Computed values

Task: estimate the DFT (r2SCAN) result for Te 3d core-level photoemission in ordered CdTe0.75Se0.25 (P-43m, No. 215) (reference: NiTe2, in space group 164).
Answer: EB measured from E_VBM 571.94 eV, core-level binding energy shift -0.68 eV, core-level binding energy shift due to initial-state effects -1.62 eV and final-state contribution to the CLS 0.94 eV

Q: What does hybrid DFT (HSE06) give for the As 3d5/2 core level of Ca4AsNTe (Cmcm)?
A: The EB measured from E_VBM is 38.93 eV.

Q: What does hybrid DFT (HSE06) give for Mg 2p3/2 core-level photoemission in ordered Mg0.125Zn0.875Se (F-43m, No. 216)?
A: The EB measured from E_VBM is 48.97 eV.

Q: What does DFT (r2SCAN) give for Si 2p core-level photoemission in 3C-carborundum (reference: silicon, in space group 227)?
A: The EB measured from E_VBM is 99.09 eV, the core-level binding energy shift is 0.30 eV, the core-level binding energy shift due to initial-state effects is -0.54 eV and the final-state contribution to the CLS is 0.84 eV.